Simulation summary

C [Fd-3m], interstitial B; r2SCAN meta-GGA (remark: the guest may have taken a host atom's site; this charge state isn't settled); closest boron–carbon distance, charge state 0: 1.57 Å; closest boron–carbon distance, charge state -1: 1.57 Å; closest boron–carbon distance, charge state -2: 1.54 Å
4H-silicon carbide, B in an interstitial position (B_i); DD-RSH-CAM; closest boron–carbon distance, charge state -1: 1.45 Å